We ran DFT-PBE on K₃VSe₄ (R3c) and found that its total magnetic moment per atom is 0.0 μ_B/atom.
When Cs₂Ba₃GeCl₄ (I4/mmm) is calculated with HSEsol, the total magnetic moment per atom is 0.0 μ_B/atom.
We ran DFT-PBE on BeIn₂Te₄ (I4̄2m) and found that its calculated bandgap is 0.9 eV.
When Na2AgAlP2 (Ibam) is calculated with hybrid DFT (HSE06), the total magnetic moment per atom is 0.0 μ_B/atom.
We ran DFT (r2SCAN) on BaMg₂Ge₂ (I4/mmm) and found that its rigidity modulus is 40.5 GPa and its tensile modulus is 95 GPa.
When Na3Ag2Br5 (I4/mmm) is calculated with HSEsol, the total magnetic moment per atom is 0.0 μ_B/atom.
When MgAlO(OH)₃ (Pm) is calculated with r²SCAN+rVV10, the atomic volume is 7 Å^3/atom.
We ran r²SCAN+U on V₃Re₂F₁₅ (C2) and found that its calculated bandgap is 0.1 eV.